First-principles data

[r2SCAN+rVV10] C17H13N3O6 (P-1, no. 2): shortest C–H distance = 1.08 Å, shortest O–N distance = 1.22 Å, shortest C–C bond length = 1.37 Å
[r2SCAN meta-GGA] Li2GdIO6 (R-3, no. 148): n-type DOS effective mass = 1.3 m0, effective density of states for electrons at T = 300 K = 3.6e+19 per cm³, energy separation to the next conduction band of the same spin = 2.91 eV, energy separation to the opposite-spin conduction band minimum = 0.21 eV, effective mass of holes = 3.3 m0, hole DOS mass mdh = 5.0 m0
[r2SCAN+rVV10] C13H11NO3S (P-1, no. 2): N-site Vzz = -8.57 ×10²¹ V/m², ηQ(N) = 0.43, N quadrupolar coupling constant CQ (absolute value) = 4.24 MHz, highest N NQR frequency = 3.63 MHz, S-site Vzz = 5.93 ×10²¹ V/m², ηQ(S) = 0.25
[HSE06 hybrid DFT] BiTeO4 (Cc, no. 9): calculated minimum direct energy gap = 3.93 eV, calculated band-gap energy (incl. SOC) = 3.62 eV, calculated SOC-corrected minimum direct gap = 3.77 eV
[HSE06 hybrid DFT] Fr3RbSe2 (P-4m2, no. 115): calculated minimum direct energy gap = 2.20 eV, calculated band-gap energy (incl. SOC) = 2.07 eV, calculated SOC-corrected minimum direct gap = 2.17 eV
[r2SCAN meta-GGA] La2GeSi (Pmc21): total magnetic moment per atom = 0.00 Bohr magnetons per atom
[r2SCAN meta-GGA] Li2ScO2F (Pmmn, no. 59): enthalpy of formation = -3.19 eV per atom
[r2SCAN+rVV10 shifted to the HSE06 gap] BaAgScTe3 (Cmcm, no. 63): index of refraction along a at a wavelength of 589 nm = 3.54, refractive index nb at 589 nm = 3.38, RI at 589 nm (along c) = 3.94
[HSE06 hybrid DFT] ZnPuCl6 (P-31m, no. 162): calculated minimum direct energy gap = 2.66 eV
[r2SCAN meta-GGA] AgC3O5N5 (P2_1/c, no. 14): Ag-site Vzz = 6.31 ×10²¹ V/m², ηQ(Ag) = 0.71
[r2SCAN meta-GGA] Ni7Rh (Fm-3m, no. 225): reflectance at a wavelength of 450 nm = 73 %, reflectance at a wavelength of 550 nm = 71 %, reflectance at a wavelength of 633 nm = 69 %, reflectance at a wavelength of 650 nm = 69 %
[r2SCAN+rVV10] C9H18Cl2N6OS (P-1, no. 2): C 2p orbital occupancy per atom = 2.6, centre of gravity of the occupied C 2p states with respect to the top of the valence band = -5.46 eV, H 1s orbital occupancy per atom = 0.6, centre of gravity of the occupied H 1s states with respect to the top of the valence band = -6.25 eV, O 2p orbital occupancy per atom = 5.0, centre of gravity of the occupied O 2p states with respect to the top of the valence band = -4.36 eV
[r2SCAN meta-GGA] Cs3(B12H12)At (R-3m, no. 166): E(VB) − E(VB−1) = 0.00 eV
[HSE06 hybrid DFT] YP5O14 (yttrium ultraphosphate) (P1, no. 1): calculated minimum direct energy gap = 7.47 eV, calculated band-gap energy (incl. SOC) = 7.45 eV
[r2SCAN+rVV10] GaHf2Te4 (C2/m, no. 12): 400–700 nm absorption cross section per volume of a sphere in water in the small-particle limit = 14 μm²/μm³, 700–1350 nm absorption cross section per volume of a sphere in water in the small-particle limit = 3.7 μm²/μm³
[r2SCAN+rVV10] Se2IBr (C2/c, no. 15): shortest Se–Se bond length = 2.32 Å, shortest Se–Br distance = 2.63 Å, shortest Se–I distance = 2.78 Å
[r2SCAN+rVV10] LiTl2SbSe4 (I-4, no. 82): E_above_hull = 47 meV per atom, cohesive energy Ec = 3.00 eV per atom, volumetric mass density = 6.05 g/cc, formation energy E_f calculated with spin–orbit coupling (SOC) = -0.468 eV per atom
[r2SCAN meta-GGA] Mn3P4 (C2/m, no. 12): elastic constant C46 = 27.1 GPa
[r2SCAN meta-GGA] NbMnRuGe (F-43m, no. 216): incompressibility = 247 GPa
[r2SCAN meta-GGA] CaZrO3 (calcium zirconium oxide) (P4mm, no. 99): E(VB) − E(VB−1) = 0.00 eV
[r2SCAN+rVV10] C3H9Cl2PPt (P2_1/c, no. 14): mean Pt Bader volume = 24.1 Å³, mean C Bader volume = 12.6 Å³, mean P Bader volume = 8.4 Å³, mean H Bader volume = 6.5 Å³, mean Cl Bader volume = 29.7 Å³
[r2SCAN meta-GGA] SrMoNiP2 (I-4m2): ρλ figure of merit along the worst transport axis = 27.0 ×10⁻¹⁶ Ω m²
[r2SCAN+rVV10] C2H2Cl2N2PbS2 (P212121): b-axis hole mass mh,b = 1.3 m0, mh* along a = 4.6 m0, hole effective mass along the c axis = 21 m0
[r2SCAN meta-GGA] Ta4Mo (I4/mmm, no. 139): average imaginary part of the interband relative permittivity (800–2500 nm) = 18
[r2SCAN meta-GGA] SrPtGaGe2 (I-4m2): Sr-site Vzz = -0.96 ×10²¹ V/m², ηQ(Sr) = 0.00, Sr quadrupolar coupling constant CQ (absolute value) = 7.09 MHz, highest Sr NQR frequency = 1.18 MHz, Ga-site Vzz = -5.68 ×10²¹ V/m², ηQ(Ga) = 0.00
[r2SCAN meta-GGA] CaPdVO5 (P-1, no. 2): n-type DOS effective mass = 4.0 m0, effective density of states for electrons at T = 300 K = 2e+20 per cm³, energy separation to the next conduction band of the same spin = 0.47 eV, effective mass of holes = 4.7 m0, hole DOS mass mdh = 6.9 m0, NV (300 K) = 4.5e+20 per cm³
[r2SCAN meta-GGA] ScFe2Ga2C (P4/mmm): plasma energy ħω_p = 3.07 eV, root mean square (RMS) electron velocity on the Fermi surface = 2.79 ×10⁵ m/s, bulk resistivity × electron mean free path = 16.9 ×10⁻¹⁶ Ω m², lowest plasma frequency ωp = 2.89 eV, Drude plasma energy (maximum over directions) = 3.15 eV, figure of merit ρλ along the optimal transport axis = 15.8 ×10⁻¹⁶ Ω m²
[r2SCAN meta-GGA] RuZn4 (I4/m, no. 87): ρλ figure of merit along the worst transport axis = 24.1 ×10⁻¹⁶ Ω m², spin polarisation of the current = 23 %
[r2SCAN meta-GGA] LaSeF (lanthanum fluoroselenide) (P-6m2, no. 187): hole effective mass in the ab plane = 1.2 m0, hole effective mass along the c axis = 1.3 m0
[r2SCAN meta-GGA] LiInZrS4 (Imma, no. 74): mh* along a = 0.50 m0, b-axis hole mass mh,b = 1.9 m0, hole effective mass along the c axis = 4.9 m0
[r2SCAN+rVV10] TlYCdCl6 (P-31c, no. 163): E(VB) − E(VB−1) = 0.30 eV
[r2SCAN meta-GGA] NdS (Fm-3m): colour parameter L* = 91, CIE a* = -7, CIE b* = 40, metric chroma C*ab = 40